DFT results

Within HSE06 with charged-cell correction, 4H-SiC, doped with 10^18.8 cm⁻³ Al, grown at 1350 °C with anion share 1 and 10^−1 bar of hydrogen (remark: hydrogen from H2 or its compound with the anion, whichever gives it the lower chemical potential) is found to have an acceptor level measured from the valence-band edge of 0.213 eV.